Calculated properties

We ran HSE06 on a two-dimensional structure of MoTe2 (strained +1.5% along both in-plane axes) and found that its calculated direct gap E_g,dir is 1.436 eV.
We ran PBEsol on Ba4HfSnTi2O12 (Amm2) and found that its calculated direct gap E_g,dir is 2.354 eV.